With r2SCAN on HSE06 geometries, we obtain for Rh on Ga's site in beta-Ga2O3 [C2/m] (charge +1, spin 1/2, on the Ga site with 6 O at a mean 2.00 Å, about Cs symmetry, nucleus: O with 2 Ga at 1.86 to 1.98 Å and 1 Rh at 1.97 Å, 1.97 Å from the atom with the most spin, mean of 2 alike) (remark: in a test radical the isotropic part was over 25% off the all-electron value) an isotropic hyperfine parameter a for ¹⁷O of -9.02 MHz and an axial component of the ¹⁷O hyperfine tensor, (A∥ − A_iso)/2 of -9.55 MHz.
With LAK on r2SCAN geometries, we obtain for a Ga atom (neighbours O at 1.80, 1.83, 1.88 and 1.89 Å; nearest metal Ga at 3.07 Å; 4.41 Å from the defect) at an O vacancy with one H 2.3 Å away (charge 0; as H on metal; the missing O was bonded to 3 Ga; the metals nearest to the vacant site are Ga at 1.6 Å, Ga at 1.7 Å, Ga at 1.9 Å, Zn at 3.2 Å and Ga at 3.3 Å) in amorphous Ga-Zn oxide (Ga:Zn = 5:1) (remark: not checked against measurements; a learned potential made the glass; the isotropic part lacks core polarization; this form is never the stable one in HSE06) an A_iso(⁶⁹Ga) of 194 MHz, a ⁶⁹Ga hyperfine tensor principal component with the smallest absolute value of 186 MHz, an intermediate-magnitude principal value of the ⁶⁹Ga hyperfine tensor of 187 MHz and a ⁶⁹Ga hyperfine coupling Azz (largest-magnitude principal value) of 211 MHz.
With RPBE//r2SCAN+rVV10, we obtain for initially bare W(110), after adsorbing 10.6 N per nm² (0.85 nm² cell) (remark: a rebuilt layer, which a real surface needn't reach; r2SCAN+rVV10 missed its lab check on level shifts) a Φ of 4.45 eV and a work function shift with respect to the unmodified surface of -0.19 eV.
Calculations on a substrate-free ZrO2 film with a thickness of 8 cation layers, cut parallel to the (011) plane of the polar Pca21 crystal (biaxially strained by -1.5%, bare surfaces, polar axis [001]) with one-shot HSE06 on r2SCAN+rVV10 orbitals and geometries (remark: not checked against measurements; it may have no barrier to the lower form; only metastable; the k-mesh can miss a band edge) yield a surface ionization energy at the positive end of the polarization of 5.29 eV, an ionization energy (IE) at the face with negative polarization charge of 7.07 eV, an E_vac − E_CBM at the positive polar face of 1.38 eV, an electron affinity χ of the negatively poled surface of 3.16 eV and a calculated energy gap (counting any surface states) of 3.9 eV.
With r2SCAN, we obtain for He trapped at a vacancy of C in TaC [Fm-3m] (He next to 3 Ta and 3 C) a He LVM energy (lowest of 3 modes, fixed host) of 47 meV, a second-lowest of the three local vibrational mode energies of He (host atoms fixed) of 47 meV and a ħω_max of the three He modes (fixed host) of 62 meV.
With rev-vdW-DF2//r2SCAN+rVV10, we obtain for the reaction In(tfac)3* → In vacancy + In(tfac)3(g) (tfac = trifluoroacetylacetonate) at a top In atom (originally bonded to 6 F) on InF3(01-12) (1.17 nm^2 surface supercell) (remark: not checked against measurements; a state may be metastable; crowded by its periodic images) an E_des of the etch product of 1.92 eV.
Calculations on the cleavage of CH3CH(CH3)NH* into CH3CH(CH3)N* and H* on Al/Cu-terminated η2-CuAl(001) (setting with b shortest and a longest) with RPBE//rev-vdW-DF2 yield a forward barrier Ea,fwd, referenced to the adsorbed reactant of 1.57 eV.
Calculations on the etch step (*Ge)2GeF2 + Br2(g) → (*Ge)GeBrF2 + *GeBr (Br2 breaking the Ge-Ge back bond; once the site has reacted with 1 F2) on Ge(111), with one F on each top Ge atom (1.25 nm² cell) with r2SCAN+rVV10 (remark: not checked against measurements; an adsorbed atom starts beneath the surface; other bonds change too) yield a reaction energy ΔE = E(product) − E(separated reactants), most favorable site found of -1.03 eV.